First-principles data

NH$_2$/NH-terminated a-Si$_3$N$_4$ (4.3 NH$_2$ nm⁻², 4.3 NH nm⁻²), C atom (bonded to H, 2 C and Mg; one of 6 alike) of intact adsorbed MgCp2, at a coverage of 0.86/nm² | PBEsol ΔSCF on r2SCAN+rVV10 geometries (remark: not checked against measurements; one small patch, and a learned potential made the glass; the surface is metastable, as it has a lower form; partly dissociated, with a bond stretched by over 18%) | core-level C 1s binding-energy shift (relative to C bonded to H, 2 C and Mg in gaseous MgCp2) -2.38 eV
Cu in Fm-3m, No. 225, interstitial carbon (C$_{\mathrm{i}}$) diffusion, p(CH$_4$) = p(H$_2$) = 1 bar, assuming a dilute solution and no compound formation | r2SCAN + harmonic transition-state theory (remark: this method missed its lab check on diffusivities) | log10 of the permeability in atoms/(m s) (100 °C) -34.9 | log10 of the permeability in atoms/(m s) (400 °C) -6.6 | log10 of the permeability in atoms/(m s) (800 °C) 6.7
a Si dangling bond (backed by two Si and one O) near the interface of HfO2 on Si(001), 0.6 Å into the Si from interface 2, the lower (001) face of Si against HfO2, total charge +1, reaction: Si-H + H on an anion → bare Si + H2 | r2SCAN + harmonic transition-state theory (remark: one path at one site in one model; the reactants have a lower arrangement; only H's modes are counted, with one too many at the saddle; no tunnelling; the same calculation in HSE06 missed its lab check) | kinetic isotope effect on the forward rate, hydrogen over deuterium (at 125 °C) 2.5 | kinetic isotope effect on the forward rate, hydrogen over deuterium (at 400 °C) 1.6
a-Al$_2$O$_3$ with a surface OH coverage of 7.2 per nm², trichloro(propyl)silane adsorbed, surface cell area 1.11 nm², p = 10 Pa | transition-state theory on HSE06-D3(BJ)//r2SCAN+rVV10 (remark: not checked against measurements; includes a surface proton's move; one patch of a glass that a learned potential made; the slab has a lower form) | log10 of the equilibrium fractional coverage by the intact molecule, ignoring reactions (250 °C) -5.5